Within hybrid DFT (HSE06), the (001) surface of SrCaSi (space group Pnma) (9.1 Å film) is found to have a computed band gap of 0.6 eV. Within rSCAN, a sheet of WSeTe (space group P-3m1) (4 layers) is found to have an E_vac − E_CBM of 3.5 eV. Within r²SCAN+rVV10, the (11-20) surface of Hf2Zr2C3N (space group R-3m) (8.2 Å film) (remark: doubtful: it includes the strain energy of another functional's geometry) is found to have an E_surf of 3.8 J/m^2. Within SCAN, the (11-20) surface of wurtzite InSb (space group P63mc) (9.2 Å film) is found to have a computed minimum direct band gap of 1.093 eV. When bulk InSb (zincblende, F-43m) is measured, the band gap is 0.17 eV (300 K). Within DFT-PBE, Sn substituting for As (site 2 of 2) in Al8P3As2Sb3 (space group P3m1) (1 in 6) is found to have a lattice parameter a of 4.113 angstrom, a c-axis lattice parameter of 27.35 angstrom, an avg. dopant–NN distance (4 neighbors) of 2.619 angstrom and a relative change in volume per atom of 0.884 %. a (11-20)-oriented Sn2Mg2As3 surface (space group R3m, no. 160) (10.1 Å film) was studied in PET-OMAD-S (machine-learned potential), where its E_surf equals 0.5 J/m^2. Within DFT-PBE, GaInSbP (space group I212121, no. 24) (remark: doubtful: it includes the strain energy of another functional's geometry) is found to have an energy relative to the composition-weighted average of InGaSb2 and InGaP2 in their P-4m2 forms of 29.01 meV atom⁻¹. a (100)-oriented PtPdGeSi surface (space group Pmn21, no. 31) (3.6 Å film) was studied in rev-vdW-DF2, where its E_vac − EF equals 5.0 eV.